First-principles data

Formula, Symmetry, Case, Theory, Remark, Result
"(Be, Zr) co-doped layered hexagonal GaN with 25% Be and 25% Zr on the cation sites, layers held flat", -, "0 GPa, Ga24Be12Zr12N48 quasirandom supercell, single configuration", r2SCAN+rVV10, -, cell volume per cation 22.56 Å3; axial ratio 1.430
"(CH3)3CNH2* on CH2CHCHCH2-precovered Ru(0001), 2.0 CH2CHCHCH2 nm⁻²", -, 1.02 nm² surface supercell, RPBE//rev-vdW-DF2, the same calculation in rev-vdW-DF2 missed its lab check on clean surfaces, adsorption energy E_ads (negative = bound) 0.18 eV; coverage-induced change in adsorption energy from the clean surface (positive if weaker) 0.48 eV
Si(001)-(2×1) slab with the remaining surface sites passivated by hydrogen, -, "band of the Si-Cl stretch of Cl bonded to Si (one mode per cell) at the reacting site after the step BCl3(g) → BCl2* + Cl* (at the two atoms of one dimer (bare Si and bare Si)), 2.4 nm² supercell", r2SCAN+rVV10, not checked against measurements; the product may have lower forms, per-cell infrared absorption intensity for light polarized normal to the surface 18 km/mol
protolytic cleavage of a ligand from RhCl(PF3)2 by CH3CH(CH3)OH yielding Rh(CH3CH(CH3)O)(PF3)2 and HCl in the gas phase, -, -, PBE0-D3(BJ)//ωB97X-D3(BJ), the same calculation in ωB97M-V missed its lab check on transition metals' reaction enthalpies, enthalpy of reaction at 298 K 77.9 kJ/mol
beta-silicon nitride, "P6_3/m, no. 176", "substitutional Ti on the Si site neighboring substitutional C on the Si site, charge +1, spin 1/2, about C1 symmetry, nucleus: N with 3 Si at 1.73 Å, 2.8 Å from the atom with the most spin", r2SCAN on HSE06 geometries, in a test radical the isotropic part was over 25% off the all-electron value, isotropic ¹⁴N hfcc 1.74 MHz; ¹⁴N anisotropic hyperfine constant b (A∥ = a + 2b) 1.31 MHz
amorphous In-Ga-Zn oxide (In:Ga:Zn = 3:2:1), -, "Zn atom (bonded to 4 O and 1 H; to 5 O without the defect; 2.11 Å from the defect) at an O vacancy holding one H (charge -1; as H on metal; the missing O was bonded to 2 In, 1 Ga and 1 Zn; nearest metals Ga at 1.9 Å, Zn at 2.1 Å, In at 2.2 Å, In at 2.4 Å and In at 3.6 Å)", r2SCAN meta-GGA, "not checked against measurements; a learned potential made the glass; it may ionize in a larger cell; metals trap two of the electrons, and in HSE06 such forms are almost never as stable as charge +1; without the cell's charged background, about 0.2 eV higher per unit of positive charge; with the core hole its sign may differ", "Zn 1s binding energy shift without final-state effects, relative to the Zn average in the defect-free film 0.21 eV; initial-state ΔBE(Zn 1s) vs. the same atom without the defect 0.39 eV"
"hydroxylated α-Al2O3(1-102), with 4.1 terminal OH and 4.1 bridging OH per nm², after replacing 8.2 OH per nm² by Br", -, 1.22 nm² cell, r2SCAN+rVV10, "a rebuilt layer, which a real surface needn't reach; the starting surface has a lower form", "average Bader atomic charge before the modification, for lifted surface Al bonded to 2 of the added Br 2.58 e; mean net Bader charge after modification, lifted surface Al atoms bonded to 2 added Br atoms 2.50 e"
zincblende gallium arsenide, -, "vacant As site neighboring substitutional C on the As site, spin magnetic moments of 0 and 1 μB in charge states 0 and -1, respectively, metastable in charge state 0", DD-r2SCAN, "one charge is never the lowest (negative U); such barriers missed their lab check, and real ones can be far lower", "classical barrier to electron trapping by the defect in charge state 0, from configuration-coordinate curves 0.02 eV; Marcus barrier for conduction-band electron capture by the 0 charge state 0.01 eV"
"praseodymium-doped HfO2 in the polar Pca2_1 phase, Pr on 6.25% of cation sites with compensating V_O on 1.56% of O sites", -, "σ = 0, Hf30Pr2O63 SQS (one configuration), homogeneous P reversal through Pbcm, O anions traversing the metal planes", HSE06 on r2SCAN+rVV10 geometries, 4f levels left out, calculated E_g (at the transition state) 4.9 eV
low quartz (silica), -, "Na interstitial defect neighboring substitutional N on the O site, charge +1, spin 1/2, about C1 symmetry, nucleus: O with 2 Si at 1.60 to 1.61 Å, 2.69 Å from the atom with the most spin", HSE06 hybrid DFT, -, Fermi contact hyperfine coupling a_iso of ¹⁷O -2.63 MHz; electron–nuclear dipolar coupling constant T for ¹⁷O (A∥ = A_iso + 2T) -3.81 MHz; quadrupolar coupling constant χ of oxygen-17 -5.32 MHz; EFG asymmetry parameter η 0.15; atomic spin population (Voronoi partitioning) 0.019 electrons; p contribution to the site's PAW-sphere spin magnetisation 0.017 electrons
A-type lanthana, -, "substitutional Si on the La site, spin state with total moment 0 μB for defect charge +1 and 1 μB for defect charge 0", HSE06 hybrid DFT, one charge is never the lowest (negative U); depends on the cell's size, mass-weighted displacement ΔQ between charge states +1 and 0 3.24 amu^½ Å; peak atomic displacement for the +1/0 charge-state pair 0.17 Å
zincblende indium phosphide, -, "substitutional Ga on the P site, charge -1, spin 1/2, about C1 symmetry, nucleus: P with 4 In at 2.56 to 2.58 Å, 4.21 Å from the atom with the most spin", DD-PBE0 on HSE06 geometries, -, atomic spin population (Voronoi partitioning) 0.067 electrons